O2 Pb1, thin film exposing the (110) face, ~9 Å thick, outermost O replaced by Se | optB88-vdW | E_vac − E_CBM: 5.87 eV
Ag2 Na1 Se2 Tl1(112̄0) [P3̄m1, no. 164], 6.7 Å thick film | HSE06 hybrid DFT | E_vac − E_CBM: 3.70 eV
Br6 Cs1 Ge1 Sb1(112̄0) [P312, no. 149], 7.2 Å thick film | r2SCAN meta-GGA | E_vac − E_CBM: 3.42 eV
I2 Se2 Zr1, As incorporated on the Se sublattice (site 1 of 2) in a sheet, 1/12 substitution | GGA-PBEsol | E_vac − E_CBM: 4.99 eV
WMoS4 [Cm], sheet, 2 layers | rev-vdW-DF2 (remark: doubtful) | E_vac − E_CBM: 4.38 eV
Mn2SbVO6 [P21/c], (010) surface, 5.4 Å film | r²SCAN+rVV10 (remark: not the ground state) | E_vac − E_CBM: 4.13 eV
Hf1 Pt1 Se6 Sn1 [R3, no. 146], 2D sheet, thickness of 3 layers | HISS | E_vac − E_CBM: 4.74 eV
In2 S2 Se1 [R3̄m, no. 166], 2D sheet, thickness of 2 layers | DFT-LDA (remark: doubtful: the cells may differ in a second way, such as a distortion that only some of them made, so their differences needn't come from the stated change) | E_vac − E_CBM: 5.50 eV
F6 Fe1 Y1(001) [Fm3̄m, no. 225], 8.2 Å thick film | HSE06 hybrid DFT | E_vac − E_CBM: 5.16 eV
Ag1 In1 Te2(010) [Pna2₁, no. 33], 9.1 Å thick film | DFT-LDA | E_vac − E_CBM: 4.31 eV
Cu2 Hf1 S3(100) [P2₁/m, no. 11], 12.1 Å thick film | SOGGA | E_vac − E_CBM: 4.31 eV
Al1 As4 B1 Ga2(010) [Cm, no. 8], 7.7 Å thick film | HISS | E_vac − E_CBM: 4.07 eV
Al3 As2 In2 P3(010) [Cm, no. 8], 4.0 Å thick film | HSE06 hybrid DFT | E_vac − E_CBM: 3.41 eV
Ba1 F6 Si1(110) [Fm3̄m, no. 225], 12.1 Å thick film | HSE06 hybrid DFT | E_vac − E_CBM: 2.05 eV
C2 Cs1 Pt1 Rb1(112̄0) [P3m1, no. 156], 11.0 Å thick film | HSE12 | E_vac − E_CBM: 0.92 eV
Pt4 S3 Se7 V1 [Cm, no. 8], 2D sheet, 1-layer slab | r2SCAN meta-GGA (remark: doubtful) | E_vac − E_CBM: 4.88 eV
Sn2Te5 [C2/m], (100) surface, 11.7 Å film | HSE06 hybrid DFT | E_vac − E_CBM: 3.63 eV
MnSn2O2Cl2, S substituting for Cl in a sheet, 1 in 10 | HSE12 (remark: not the ground state) | E_vac − E_CBM: 5.06 eV
Be1 S2 Zn1(100) [Pna2₁, no. 33], 6.2 Å thick film | HISS | E_vac − E_CBM: 2.52 eV
Hf1 P2 Sr1(112̄0) [R3m, no. 160], 5.7 Å thick film | r²SCAN+SOC | E_vac − E_CBM: 3.36 eV
Ag1 Br4 Cl1 Pb2(100) [C2/m, no. 12], 17.8 Å thick film | HSE06 hybrid DFT | E_vac − E_CBM: 4.05 eV
Ga1 La2 N3(001) [C2/c, no. 15], 17.8 Å thick film | MS-B86bl | E_vac − E_CBM: 2.31 eV
Hf1 O4 V1(100) [C2/m, no. 12], 12.1 Å thick film | HSE06 hybrid DFT | E_vac − E_CBM: 3.47 eV
K1 Sc1 Se1 Te1(112̄0) [R3m, no. 160], 4.1 Å thick film | HSE06 hybrid DFT | E_vac − E_CBM: 2.55 eV